{"formula": "gaseous In(OH)(Me-amd)2⁺", "case": "doublet, cation of: bis(N,N'-dimethylacetamidinato)(hydroxo)indium", "xc": "ωB97X-D3(BJ)", "Hirshfeld charge on the In atom [e]": 0.70, "Hirshfeld charge on the hydroxo ligand [e]": -0.29, "least positive Hirshfeld charge on one N,N'-dimethylacetamidinato ligand [e]": 0.01, "most positive Hirshfeld charge on one N,N'-dimethylacetamidinato ligand [e]": 0.57, "Hirshfeld spin population on the In atom": 0.01, "Hirshfeld spin population on the hydroxo ligand": 0.00}